Calculated properties

| compound | space group | system | method | remark | substitution energy [eV] |
|---|---|---|---|---|---|
| rhombohedral TiTaC2 | R-3m, rhombohedral | substitutional vanadium on the Ta site, 1-in-8 replacement | DFT (PBEsol) | - | 0.58 |
| AgInTe2 | R-3m | Hg substituting for In, 1 in 7 | DFT-LDA | doubtful: it includes the strain energy of another functional's geometry | 0.61 |
| rhombohedral ordered CdS0.5Se0.5 | R3m, rhombohedral | substitutional N on the S site, 1-in-7 replacement | DFT (PBEsol) | - | 3.63 |
| AlB2-type TaB2 | P6/mmm, hexagonal | substitutional Pb on the Ta site, 1-in-8 replacement | LAK | doubtful: it includes the strain energy of another functional's geometry | 8.58 |